{"compound": "solid C6H18Ge2S (SMILES [CH3][Ge]([CH3])([CH3])[S][Ge]([CH3])([CH3])[CH3])", "system": "molecular crystal, space group C2/c, Z = 2 in the primitive cell, hypothetical structure based on the Si analogue", "method": "r2SCAN+rVV10//rev-vdW-DF2", "remark": "the same calculation in rev-vdW-DF2 missed its lab check on differences between like compounds", "magnitude of the static lattice energy (vibrations neglected) [kJ mol⁻¹]": 78.7, "molar enthalpy of sublimation at T = 298 K [kJ mol⁻¹]": 74.0}
{"compound": "the sublimation 1/2 Mg2(iPr-amd)4(s) → MgC16H34N4(g)", "system": "molecular crystal, space group C2/c, 2 formula units per primitive cell", "method": "PBE0-D4//rev-vdW-DF2", "remark": "the same calculation in rev-vdW-DF2 missed its lab check on differences between like compounds", "magnitude of the static lattice energy (vibrations neglected) [kJ mol⁻¹]": 122.2, "enthalpy of sublimation at 298 K, estimated as the static sublimation energy minus 2RT [kJ mol⁻¹]": 117.2}
{"compound": "sublimation Ga2(NHtBu)2H4(s) → Ga2(NHtBu)2H4(g)", "system": "molecular crystal, space group Pccn, 4 formula units per primitive cell", "method": "PBE0-D4//rev-vdW-DF2", "remark": "the same calculation in rev-vdW-DF2 missed its lab check on differences between like compounds", "magnitude of the static lattice energy (vibrations neglected) [kJ mol⁻¹]": 95.2, "enthalpy of sublimation at 298 K, estimated as the static sublimation energy minus 2RT [kJ mol⁻¹]": 90.2, "D4 dispersion contribution to the static sublimation energy [kJ mol⁻¹]": 89.0}
{"compound": "solid Rh(C5H7O3)3 (C5H7O3 has SMILES COC(=O)C=C(C)[O-])", "system": "molecular crystal, space group P-1, 2 formula units per primitive cell, hypothetical packing copied from the Al analogue", "method": "r2SCAN-D4//rev-vdW-DF2", "remark": "the same calculation in rev-vdW-DF2 missed its lab check on differences between like compounds", "magnitude of the static lattice energy (vibrations neglected) [kJ mol⁻¹]": 132.2, "enthalpy of sublimation at 298 K, estimated as the static sublimation energy minus 2RT [kJ mol⁻¹]": 127.2, "D4 dispersion contribution to the static sublimation energy [kJ mol⁻¹]": 81.8}
{"compound": "crystalline TiBr₄", "system": "molecular crystal, space group Pa-3, 8 formula units per primitive cell", "method": "r2SCAN-D4//rev-vdW-DF2", "remark": "the same calculation in rev-vdW-DF2 missed its lab check on differences between like compounds", "magnitude of the static lattice energy (vibrations neglected) [kJ mol⁻¹]": 55.0, "molar enthalpy of sublimation at T = 298 K [kJ mol⁻¹]": 50.0, "D4 dispersion contribution to the static sublimation energy [kJ mol⁻¹]": 34.9}
{"compound": "solid Al(tBu)3", "system": "ordered representation of a disordered molecular crystal, in space group P21/c, primitive cell containing 8 formula units", "method": "r2SCAN+rVV10//rev-vdW-DF2", "remark": "the same calculation in rev-vdW-DF2 missed its lab check on differences between like compounds", "magnitude of the static lattice energy (vibrations neglected) [kJ mol⁻¹]": 99.5, "enthalpy of sublimation at 298 K, estimated as the static sublimation energy minus 2RT [kJ mol⁻¹]": 94.6}
{"compound": "solid Ru(cod)(C7H5F3) (C7H5F3 has SMILES FC(F)(F)c1ccccc1)", "system": "crystallizing as discrete molecules in P212121, with Z = 4 for the primitive cell", "method": "PBE0-D4//rev-vdW-DF2", "remark": "the same calculation in rev-vdW-DF2 missed its lab check on differences between like compounds", "magnitude of the static lattice energy (vibrations neglected) [kJ mol⁻¹]": 93.8, "enthalpy of sublimation at 298 K, estimated as the static sublimation energy minus 2RT [kJ mol⁻¹]": 88.8, "D4 dispersion contribution to the static sublimation energy [kJ mol⁻¹]": 103.0}
{"compound": "the sublimation Ti2(C6H18N4Si)2(NMe2)4(s) → Ti2(C6H18N4Si)2(NMe2)4(g) (C6H18N4Si has SMILES CN(C)[Si]([N-2])(N(C)C)N(C)C)", "system": "molecular crystal, space group P-1, 1 formula unit per primitive cell", "method": "rev-vdW-DF2", "remark": "this method missed its lab check on differences between like compounds; this functional's sublimation energies depend on the pseudopotentials", "magnitude of the static lattice energy (vibrations neglected) [kJ mol⁻¹]": 164.2, "molar enthalpy of sublimation at T = 298 K [kJ mol⁻¹]": 161.3, "static sublimation energy without molecular relaxation [kJ mol⁻¹]": 181.5, "negative of the monomer deformation energy in the crystal (−E_def) [kJ mol⁻¹]": -17.4}